Simulation summary

crystal & space group & case & theory & result \\
\hline
L12 Ni3Ge & Pm-3m & (100) surface & r2SCAN meta-GGA & r2SCAN E_ads(H2O, molecular) -0.55 eV \\
Sr2Zr3N5 & R-3m & - & r2SCAN meta-GGA & volumetric mass density 6.16 g/cc; energy relative to competing phases 0 meV/atom; cohesive energy 6.11 eV per atom; D(EF) 0.16 per eV per atom \\